{"formula": "tetragonal praseodymium gold antimonide PrAuSb2", "sg": "P4/nmm", "case": "(112)-oriented surface", "xc": "r2SCAN+rVV10", "E_surf [J/m2]": 0.90}
{"formula": "hexagonal titanium indium nitride Ti2InN", "sg": "P63/mmc", "xc": "LDA", "magnetic moment per atom [μB/atom]": 0.00}